{"formula": "amorphous mixed oxide of indium, gallium and zinc in the atomic proportions 2:3:1", "case": "O atom (neighbours Zn at 1.92 Å (which has 4 O), Ga at 1.92 Å (4 O), Ga at 1.97 Å (5 O), In at 2.28 Å (6 O)), pristine, quenched model 6, 1 eV broadening, energies calibrated against the measured ZnO peak", "xc": "r²SCAN with half a core hole", "remark": "not checked against measurements; a learned potential made the glass", "absolute height of the 1st of 2 peaks in the oxygen K-edge absorption spectrum [Mb]": 1.37, "O K-edge XAS peak cross-section (peak 2 of 2) [Mb]": 0.77}
{"formula": "short-circuited W(110)/Hf0.5Zr0.5O2(001)/W(110) capacitor with a polar Pca2_1 film", "case": "8-cation-plane ordered-alloy film, bcc W electrodes strained to the film's in-plane lattice, abrupt monodomain model, P referenced to cubic fluorite, P pointing up (bottom to top), one H interstitial between cation planes 2 and 3 counted from the bottom, 1 per 79 Å², charge-neutral supercell, layers numbered from the interface P points away from", "xc": "r²SCAN+rVV10", "remark": "not checked against measurements", "Bader charge averaged over the cations in cation plane 1 [e]": 2.42, "Bader charge averaged over the cations in cation plane 2 [e]": 2.66, "Bader charge averaged over the cations in cation plane 3 [e]": 2.66, "Bader charge averaged over the cations in cation plane 4 [e]": 2.67, "Bader charge averaged over the cations in cation plane 5 [e]": 2.67, "Bader charge averaged over the cations in cation plane 6 [e]": 2.67}
{"formula": "Co_6 on fully CH3-terminated Si(111) (one CH3 on each top Si atom)", "case": "unreacted adsorbed state", "xc": "DFT-PBEsol", "remark": "the same calculation in r2SCAN+rVV10 missed its lab check; may include a change of the surface itself; an atom lies within the surface; the lowest form lies wholly beneath the top layer; a larger cell may hold a lower, longer shape; the flat form isn't level", "energy of the non-flat (heaped or upright) geometry referenced to the flat-lying geometry [eV]": -0.49}
{"formula": "tetragonal TiSrO3", "case": "Rh_Ti, charge +1, spin 1, about C1 symmetry, nucleus: O with 1 Rh at 1.86 Å, 1 Ti at 2.16 Å and 2 Sr at 2.69 Å, 1.86 Å from the atom with the most spin", "xc": "PBEsol on HSE06 geometries", "remark": "some of the distortion may be the host's own", "¹⁷O isotropic hyperfine coupling constant [MHz]": -4.83, "anisotropic ¹⁷O hyperfine coupling constant b (A∥ = a + 2b) [MHz]": 12.6, "CQ(¹⁷O) [MHz]": -3.28, "site spin magnetisation (Voronoi-cell integration) [electrons]": 0.331}